First-principles data

Within optB88-vdW, hafnium zirconate (C2/m) is found to have an enthalpy of formation of -3.81 eV/atom.